When an O atom (bonded to 3 In and 1 Ga at 2.02 to 2.29 Å) in a-InGaZnO4 obtained at a quenching rate of 3 K ps⁻¹ (pristine structure from quench run 8) is calculated with r2SCAN with semicore states (remark: such values missed their lab check; a learned potential made the glass), the quadrupole coupling C_Q of ¹⁷O is 3.19 MHz.